First-principles data

optPBE-vdW predicts that a F substitutional on O in NaBa₃BiO₆ (R-3c) (1 in 24) (remark: doubtful: it includes the strain energy of another functional's geometry) has a substitution energy of -1.6 eV.

HSEsol predicts that Ni3Au2In2 (R-3m) has a density of states within about 0.2 eV of the Fermi level of 0.393 states/eV per atom.

DFT (PBEsol) predicts that Li₃Hg₂In₃Se₆S₂ (P1) has a hole mass (harmonic mean over directions) of 0.354 m_e, a shear modulus (Hill average) of 13.87 GPa, a Young's modulus (Hill average) of 37.11 GPa, a highest zone-centre vibration of the computed cell of 372.5 cm⁻¹, an energy of mixing from Li3Hg2In3Se8 and Li3Hg2In3S8 in the P-4 structure of 1.385 meV/atom and a Poisson's ratio (Hill average) of 0.338.

r²SCAN+D3(BJ) gives Ti₅VRh₆ (Immm) a density of states within about 0.4 eV of the Fermi level of 0.687 states/eV per atom.